V6MnGa5 [Cmmm] by r2SCAN meta-GGA → mean V Bader volume 12.1 Å3, mean Mn Bader volume 14.2 Å3, mean Ga Bader volume 16.6 Å3
Ni2Pd [Fd-3m] by r2SCAN meta-GGA → mean Ni Bader volume 10.5 Å3, mean Pd Bader volume 15.3 Å3
KAuI$_{3}$ [P2$_{1}$/c] by r²SCAN+rVV10 → mean K Bader volume 22.9 Å3, mean Au Bader volume 24.4 Å3, mean I Bader volume 46.6 Å3
VFe$_{3}$Ir$_{12}$ [P4/mmm] by r2SCAN meta-GGA → mean V Bader volume 8.3 Å3, mean Fe Bader volume 9.0 Å3, mean Ir Bader volume 15.5 Å3